| formula | space group | system | functional | remark | result |
|---|---|---|---|---|---|
| YRu2GeC | Cmcm | neutral Ru-on-Ge antisite, 30-atom cell | DFT (PBEsol) | - | electronic DOS in a window of about ±0.4 eV centered on the Fermi energy 0.504 states/eV per atom |
| Au4InP10 | R3m | neutral Au vacancy (3-fold site), 30-atom cell, from the pure elements | r2SCAN-L | doubtful: it includes the strain energy of another functional's geometry | E_f 1.35 eV |
| Sr2CeO4 | Pbam | (100) surface, 9.1 Å film | sX-LDA | - | calculated energy gap 3.07 eV |
| KTlCl2 | R3m, no. 160 | (11-20) facet, 8.7 Å film | r2SCAN+SOC | doubtful: it includes the strain energy of another functional's geometry | E_surf 0.19 J/m2 |
| HfZrTa2Si2 | - | thin (100)-oriented layer, about 8 Å thick | vdW-DF-cx | - | WF 3.73 eV |
| MgZn3Si2O8 | C2, no. 5 | neutral vacant zinc site (Va_{Zn}) (site 1 of 2), 28-atom cell | DFT (r2SCAN) | - | average nearest-neighbor outward relaxation at the defect site 0.121 angstrom; greatest distance moved by any host atom 0.154 angstrom |
| Ba2ThAg2Se5 | C2/m | (100) surface, 19.0 Å film | hybrid DFT (HSE06) | - | ⟨dNN⟩ 2.779 angstrom; separation of the film's two opposite outermost atomic planes 17.11 angstrom; minimum distance between any two atoms 2.593 angstrom |
| In2Al2PAs3 | Pmm2, no. 25 | gallium replacing indium (Ga_{In}) (next to 4 As), 1 in 8 | r2SCAN+rVV10 | - | calculated largest eigenvalue gap in the neighborhood of the Fermi level 1.492 eV; calculated E_LUMO − E_HOMO 1.492 eV |
| Mn6Co2Al7Ge | P4mm, no. 99 | far pair | r2SCAN+rVV10 | doubtful: it includes the strain energy of another functional's geometry | pairwise interaction energy ΔE_int (positive = repulsive) 0.064 eV |
| Hf6Zr2Mn | P-62m, no. 189 | neutral vacant hafnium site (Va_{Hf}) (14-fold site), 27-atom cell | TM | - | electronic DOS in a window of about ±0.4 eV centered on the Fermi energy 1.210 states/eV per atom |
| Ca3La4 | I4/mmm | (101) surface, 3.7 Å film | BLYP | doubtful: the cells may differ in a second way, such as a distortion that only some of them made, so their differences needn't come from the stated change | E_surf 0.61 J/m2 |
| Heusler ScAg2In | - | gold replacing silver (Au_{Ag}), 1 in 16 | DFT (r2SCAN) | - | cell length a 6.740 angstrom; average distance from the dopant site to its 8 nearest neighbors 2.897 angstrom; ΔV_atom/V_atom 0.020 % |